| formula | symmetry | system | theory | DOS near E$_{F}$ (about ±0.2 eV) [states/eV per atom] |
|---|---|---|---|---|
| YSc2Al | P4mm | (110) surface, 11.7 Å film | r²SCAN | 1.264 |
| SrAgIn$_{2}$Sn | I4mm | (100)-oriented surface, film thickness 6.9 Å | WC | 0.417 |
| Sn$_{5}$Se$_{5}$S | C2/m | (100)-oriented surface, film thickness 12.2 Å | HSE06 | 0.410 |
| ZrRhCuIn | - | (110)-oriented slab, ≈9 Å thick, Cu → Co substitution at the outermost Cu sites | PBEsol | 0.772 |